When In4Al3P5As2 (R3m) is calculated with N12 (remark: doubtful: the result may owe much to the strain of another method's geometry), the calculated smallest direct gap is 0.977 eV.
When KAu2P (#122) (biaxially strained by -1.5% in the (001) plane) is calculated with TPSS, the calculated smallest direct gap is 0.688 eV.
When C4H8N2O2Se (P-1) is calculated with r²SCAN+D3(BJ), the calculated smallest direct gap is 2.692 eV.
We ran HSE06 on ScI3 (#176) (remark: doubtful: it relaxed to a cell whose proportions differ from the given one's by over 8%) and found that its calculated smallest direct gap is 2.784 eV.
When CH7N7O4 (#7) (biaxially strained by -2% in the (001) plane) is calculated with HISS, the calculated smallest direct gap is 4.341 eV.
We ran HSE06 on Pb6SiS8 (#216) and found that its calculated smallest direct gap is 2.837 eV and its hole mass (harmonic mean over directions) is 1.490 m_e.
We ran HSE06 on LiNbO2 (#194) (uniaxially strained by -2.4% along [11-20]) and found that its calculated smallest direct gap is 2.300 eV, its hole mass (harmonic mean over directions) is 0.659 m_e, its energy relative to the unstrained cell is 8.014 meV/atom and its uniaxial stress, positive in tension is -11.13 GPa.
We ran r2SCAN on K3SbO4 (Imm2) and found that its calculated smallest direct gap is 2.883 eV.